r²SCAN+rVV10 with HSE06 band edges gives an orthorhombic KAs(001)/zinc-blende BeTe(110) stack a valence band lineup (film measured from the substrate) of 1.76 eV and a conduction band lineup (film measured from the substrate) of 0.72 eV.

r²SCAN+rVV10 with HSE06 band edges predicts that a cubic FeSi(110)/cubic CdSe(110) stack has a valence band lineup (film measured from the substrate) of 1.18 eV and a conduction band lineup (film measured from the substrate) of 1.25 eV.